At the r2SCAN+rVV10 level, a ferroelectric o-phase (Pca21) Hf0.5Zr0.5O2 (001) layer between two grounded Ti-terminated TiN (111) contacts (8 cation planes thick, ordered alloy, rock-salt TiN strained to fit the film, abrupt single-domain model, polarization counted from cubic fluorite, with W in place of all the outermost cations and 1 O added for each outermost cation at its top interface, polarized toward the top interface, planes counted from the interface that the polarization points away from) (remark: not checked against measurements) shows an average cation charge from Bader analysis in cation layer 1 of 2.25 e, an average cation charge from Bader analysis in cation layer 2 of 2.66 e, an average cation charge from Bader analysis in cation layer 3 of 2.67 e, an average cation charge from Bader analysis in cation layer 4 of 2.67 e, an average cation charge from Bader analysis in cation layer 5 of 2.67 e and an average cation charge from Bader analysis in cation layer 6 of 2.67 e. At the r2SCAN+rVV10 level, the short-circuited TaC(111)/wz-Ga0.67Sc0.33N(0001)/TaC(111) heterostructure with each electrode terminated by its Ta plane (8 cation planes thick, ordered alloy with zigzag chains of the rarer cation, rock-salt TaC strained to fit the film, abrupt single-domain model, planes counted from the interface that the polarization points away from) (remark: not checked against measurements) shows an average cation charge from Bader analysis in cation layer 1 of 1.67 e, an average cation charge from Bader analysis in cation layer 2 of 1.70 e, an average cation charge from Bader analysis in cation layer 3 of 1.70 e, an average cation charge from Bader analysis in cation layer 4 of 1.70 e, an average cation charge from Bader analysis in cation layer 5 of 1.70 e and an average cation charge from Bader analysis in cation layer 6 of 1.70 e. According to r2SCAN+rVV10, polar o-phase (Pca21) HfO2(001) with RuAl(110) top and bottom contacts shorted together (8 cation planes thick, CsCl-type RuAl strained to fit the film, abrupt single-domain model, polarization counted from cubic fluorite, polarized from bottom to top, with one O moved from the film's outermost layer into the electrode at the bottom interface, one per 79 Å², neutral cell, planes counted from the interface that the polarization points away from) (remark: not checked against measurements) has an average cation charge from Bader analysis in cation layer 1 of 2.44 e, an average cation charge from Bader analysis in cation layer 2 of 2.65 e, an average cation charge from Bader analysis in cation layer 3 of 2.65 e, an average cation charge from Bader analysis in cation layer 4 of 2.65 e, an average cation charge from Bader analysis in cation layer 5 of 2.66 e and an average cation charge from Bader analysis in cation layer 6 of 2.66 e. At the r2SCAN+rVV10 level, a shorted capacitor of wurtzite AlN (0001) between O-ended RuO2(101) electrodes (8 cation planes thick, rutile RuO2 strained to fit the film, single domain, polarized from bottom to top, with one N moved from the film's outermost layer into the electrode at the top interface, one per 50 Å², neutral cell, planes counted from the interface that the polarization points away from) (remark: not checked against measurements; an electrode reconstructed) shows an average cation charge from Bader analysis in cation layer 1 of 2.42 e, an average cation charge from Bader analysis in cation layer 2 of 2.40 e, an average cation charge from Bader analysis in cation layer 3 of 2.40 e, an average cation charge from Bader analysis in cation layer 4 of 2.40 e, an average cation charge from Bader analysis in cation layer 5 of 2.40 e and an average cation charge from Bader analysis in cation layer 6 of 2.40 e. According to r2SCAN+rVV10, a shorted capacitor of wurtzite Al0.67Sc0.33N (0001) between W(110) electrodes (8 cation planes thick, ordered alloy with zigzag chains of the rarer cation, bcc W strained to fit the film, abrupt single-domain model, with 2/3 N added for each outermost cation at its top interface, polarized away from the top interface, planes counted from the interface that the polarization points away from) (remark: not checked against measurements; an electrode reconstructed) has an average cation charge from Bader analysis in cation layer 1 of 2.23 e, an average cation charge from Bader analysis in cation layer 2 of 2.23 e, an average cation charge from Bader analysis in cation layer 3 of 2.23 e, an average cation charge from Bader analysis in cation layer 4 of 2.23 e, an average cation charge from Bader analysis in cation layer 5 of 2.23 e and an average cation charge from Bader analysis in cation layer 6 of 2.23 e. At the r2SCAN+rVV10 level, a shorted capacitor of tetragonal (P4mm) PbZr0.5Ti0.5O3 (001) between TiN(001) electrodes (16 cation planes thick, ending in (Zr,Ti)O2 below and PbO above, ordered alloy, rock-salt TiN strained to fit the film, abrupt single-domain model, polarized away from the top interface, planes counted from the interface that the polarization points away from) (remark: not checked against measurements; the electrode is strained by up to 5.5%) shows an average cation charge from Bader analysis in cation layer 1 of 1.28 e, an average cation charge from Bader analysis in cation layer 2 of 2.43 e, an average cation charge from Bader analysis in cation layer 3 of 1.39 e, an average cation charge from Bader analysis in cation layer 4 of 2.45 e, an average cation charge from Bader analysis in cation layer 5 of 1.40 e and an average cation charge from Bader analysis in cation layer 6 of 2.45 e. At the r2SCAN+rVV10 level, tetragonal (P4mm) PbTiO3(001) sandwiched between short-circuited Cu(001) electrodes (16 cation planes thick, ending in TiO2 below and PbO above, fcc Cu strained to fit the film, abrupt single-domain model, polarized toward the top interface, planes counted from the interface that the polarization points away from) (remark: not checked against measurements; the electrode is strained by up to 8.7%) shows an average cation charge from Bader analysis in cation layer 1 of 2.24 e, an average cation charge from Bader analysis in cation layer 2 of 1.44 e, an average cation charge from Bader analysis in cation layer 3 of 2.30 e, an average cation charge from Bader analysis in cation layer 4 of 1.43 e, an average cation charge from Bader analysis in cation layer 5 of 2.30 e and an average cation charge from Bader analysis in cation layer 6 of 1.43 e. At the r2SCAN+rVV10 level, a short-circuited Mo(110)/Hf0.5Zr0.5O2(001)/Mo(110) capacitor with a polar Pca2_1 film (8 cation planes thick, ordered alloy, bcc Mo strained to fit the film, abrupt single-domain model, polarization counted from cubic fluorite, with Sr in place of all the outermost cations and 1 O removed for each outermost cation at its top interface, polarized toward the top interface, planes counted from the interface that the polarization points away from) (remark: not checked against measurements; the film became distorted at an interface) shows an average cation charge from Bader analysis in cation layer 1 of 2.47 e, an average cation charge from Bader analysis in cation layer 2 of 2.67 e, an average cation charge from Bader analysis in cation layer 3 of 2.67 e, an average cation charge from Bader analysis in cation layer 4 of 2.67 e, an average cation charge from Bader analysis in cation layer 5 of 2.67 e and an average cation charge from Bader analysis in cation layer 6 of 2.67 e. According to r2SCAN+rVV10, a metal-ferroelectric-metal stack of (001)-oriented Pca2_1 ZrO2 and Co-terminated CoSi2(001) at zero bias (8 cation planes thick, fluorite-type CoSi2 strained to fit the film, abrupt single-domain model, polarization counted from cubic fluorite, polarized from bottom to top, with one O moved from the film's outermost layer into the electrode at the top interface, one per 53 Å², neutral cell, planes counted from the interface that the polarization points away from) (remark: not checked against measurements) has an average cation charge from Bader analysis in cation layer 1 of 2.62 e, an average cation charge from Bader analysis in cation layer 2 of 2.68 e, an average cation charge from Bader analysis in cation layer 3 of 2.68 e, an average cation charge from Bader analysis in cation layer 4 of 2.68 e, an average cation charge from Bader analysis in cation layer 5 of 2.68 e and an average cation charge from Bader analysis in cation layer 6 of 2.68 e. According to r2SCAN+rVV10, a shorted capacitor of wurtzite Al0.67Sc0.33N (0001) on Pt(111) and under Hf-ended HfN(111) (8 cation planes thick, ordered alloy with zigzag chains of the rarer cation, fcc Pt and rock-salt HfN strained to fit the film, abrupt single-domain model, polarized away from the top interface, planes counted from the interface that the polarization points away from) (remark: not checked against measurements) has an average cation charge from Bader analysis in cation layer 1 of 2.20 e, an average cation charge from Bader analysis in cation layer 2 of 2.22 e, an average cation charge from Bader analysis in cation layer 3 of 2.23 e, an average cation charge from Bader analysis in cation layer 4 of 2.23 e, an average cation charge from Bader analysis in cation layer 5 of 2.23 e and an average cation charge from Bader analysis in cation layer 6 of 2.23 e. According to r2SCAN+rVV10, a shorted capacitor of wurtzite Al0.86B0.14N (0001) between Ti-ended TiN(111) electrodes (8 cation planes thick, ordered alloy with zigzag chains of the rarer cation, rock-salt TiN strained to fit the film, single domain, planes counted from the interface that the polarization points away from) (remark: not checked against measurements; an interface reacted) has an average cation charge from Bader analysis in cation layer 1 of 2.34 e, an average cation charge from Bader analysis in cation layer 2 of 2.36 e, an average cation charge from Bader analysis in cation layer 3 of 2.36 e, an average cation charge from Bader analysis in cation layer 4 of 2.36 e, an average cation charge from Bader analysis in cation layer 5 of 2.36 e and an average cation charge from Bader analysis in cation layer 6 of 2.36 e.